crystal & space group & case & method & remark & result \\
\hline
CaCu2O3 & Pmmn & under uniaxial strain of -3% in the [100] direction & optB88-vdW & doubtful: it relaxed to a cell whose proportions differ from the given one's by over 8% & density of electronic states g(E) within roughly 0.4 eV on either side of the Fermi level 0.298 states/eV per atom; E_strain 5.237 meV/atom; longitudinal stress in uniaxial tension (+) or compression (−) -4.489 GPa \\
Sn2Ge5Te7 & R-3m & under uniaxial strain of -1% in the [0001] direction & DFT-PBEsol & - & E_strain 0.583 meV/atom; longitudinal stress in uniaxial tension (+) or compression (−) -0.648 GPa \\
ZrPtSSe3 & Pm & - & r²SCAN+D3(BJ) & - & hole effective mass (harmonic mean over directions) 0.523 m_0; modulus of rigidity (Hill average) 23.33 GPa; Hill Young's modulus EH 58.40 GPa; polycrystalline Poisson's ratio ν (Hill average) 0.252 \\
Ti2NbCu6Al3 & P4/mmm & -0.5% biaxial strain in the (001) plane & hybrid DFT (HSE06) & - & net magnetization 0.20 Bohr magnetons per atom \\
MnCoFe2 & P4/mmm & - & WC & - & density of electronic states g(E) within roughly 0.2 eV on either side of the Fermi level 1.015 states/eV per atom; mean carrier speed at the Fermi energy 2.150 10⁵ m/s; spin polarisation near the Fermi level 15.19 %; max. atomic spin moment ms 2.342 μB \\
Mg3MnO4 & Pmmm & - & DFT-PBEsol & - & orbital magnetic moment μL of the most magnetic species -0.001 μB; polycrystalline Poisson's ratio ν (Hill average) 0.240; isotropic aggregate VP 8.490 km s⁻¹; transverse wave speed cT in a polycrystalline solid 4.967 km s⁻¹; θD from the mean sound velocity 769.9 K \\
rhombohedral potassium niobate & R3m & -3% (11-20) biaxial strain & SCAN+rVV10 & - & E_strain 22.16 meV/atom; half-trace of the in-plane stress tensor (compression negative) -10.07 GPa \\
K2AgAuTe2 & C2/m & - & r²SCAN+D3(BJ) & - & hole effective mass (harmonic mean over directions) 0.631 m_0 \\
TiSn3S6Se2 & C2 & - & DFT (r2SCAN) & - & shortest S–neighbor distance in the first coordination shell 2.390 Å; longest S–neighbour distance in the first coordination sphere 2.622 Å \\
CoNi2 & C2/m & - & EAM (force field) & - & volume per atom 11.0 Å³ per atom \\
TlCuCdS2 & P2/c & - & DFT-PBEsol & - & mean Cu-site bond distance (CN = 2) 2.124 Å \\
SrCuTeO6 & P312 & - & rSCAN & - & density of electronic states g(E) within roughly 0.4 eV on either side of the Fermi level 0.294 states/eV per atom; spin polarisation near the Fermi level 88.05 %; max. atomic spin moment ms 0.490 μB \\